DFT results

| formula | case | method | remark | Zn–Cl distance of the newly created bond at the product geometry [Å] |
|---|---|---|---|---|
| wurtzite-phase ZnO(10-10) after fluorination, at 11.9 F per nm² | etch step *ZnF2 + HCl(g) → *ZnF2-Cl + H (on 1 O), where Cl is shared with Zn (HCl splitting its H-Cl bond), 1.34 nm² slab model | r2SCAN+rVV10 | the surface is metastable, as it has a lower form | 2.30 |